DFT results

r2SCAN run on trigonal HgZnPdF6 in P-31c finished: largest local spin moment inside an integration sphere = 1.41 Bohr magnetons
r2SCAN run on monoclinic TlPm(SeO4)2 in C2/m finished: ⟨V_Bader⟩(Tl) = 32.0 Å^3, ⟨V_Bader⟩(Pm) = 16.6 Å^3, ⟨V_Bader⟩(Se) = 8.6 Å^3, ⟨V_Bader⟩(O) = 18.4 Å^3
r2SCAN+U run on CrTaO4 in I41md finished: B/G ratio = 2.04, longitudinal sound velocity = 7.16 km/s, transverse wave speed cT = 3.90 km/s, mean sound velocity vm = 4.35 km/s, Debye temperature θD = 584 K, minimum phonon thermal conductivity = 1.7 W/m-K
r2SCAN+rVV10 run on monoclinic Y6GeTe3S2 in C2/m finished: closest Y–S contact distance = 2.79 Å, closest Y–Ge contact distance = 2.80 Å, closest Y–Te contact distance = 3.11 Å
r2SCAN run on LaMgMnSi2 in I-4m2 finished: plasma energy = 3.18 eV, √⟨v_F²⟩ = 5.28 ×10⁵ m/s, electrical resistivity times electron MFP = 27.4 ×10⁻¹⁶ Ω m², smallest intraband plasma frequency = 2.94 eV, plasma frequency along the direction where it is highest = 3.59 eV, resistivity–mean free path product along the best axis = 19.6 ×10⁻¹⁶ Ω m²
r2SCAN run on monoclinic CsK2Tl3F6 in C2/m finished: 6p orbital population per Tl atom (occupied states) = 0.5, mean energy of the filled thallium 6p states measured from the valence band edge = -2.78 eV, 2p orbital population per F atom (occupied states) = 5.7, mean energy of the filled fluorine 2p states measured from the valence band edge = -2.21 eV
r2SCAN run on orthorhombic Mg2CoNiAs2 in Ibam finished: 4p orbital population per As atom (occupied states) = 4.4, occupied As 4p band centre relative to EF = -4.29 eV
r2SCAN run on hexagonal PaNi2H6 in P6/mmm finished: cell volume per atom = 8 A^3/atom
r2SCAN run on hexagonal Ba2IrGa3 in P63/mmc finished: formation energy from the elements = -0.5 eV per atom
r2SCAN run on hexagonal Ca5V3O13 in P63/m finished: separation of the two highest valence bands in the VBM spin channel = 0.00 eV
HSE06 run on orthorhombic Ag2SiSe3 in Cmc21 finished: calculated band gap Eg = 1.5 eV
r2SCAN run on hexagonal LiTb5Sn3 in P63/mcm (remark: 4f moments left out) finished: slope of ln(magnetic moment) vs. ln(volume) = 0.48, B = 61.0 GPa
r2SCAN run on tetragonal CaAu2GaAl in P4/nmm finished: spectral extent of optical hyperbolicity = 0.00 eV, average interband dielectric loss factor ε″ over the 800–2500 nm band = 41
r2SCAN run on monoclinic Ca2(Cl2)(SO4)2 in C2/m finished: calculated band gap Eg = 2.5 eV
r2SCAN+rVV10 run on Cu2ScTe3 in C2/m finished: 3d-projected local density of states at the Fermi level per eV per copper atom = 0.23, 3d-projected local density of states at the Fermi level per eV per scandium atom = 0.25, 5s-projected local density of states at the Fermi level per eV per tellurium atom = 0.008, 5p-projected local density of states at the Fermi level per eV per tellurium atom = 0.48
r2SCAN+rVV10 run on rhombohedral La8SbP3Te4 in R-3m finished: interband imaginary permittivity ε″ at 3 eV = 6.8, interband imaginary permittivity ε″ at 5 eV = 8.4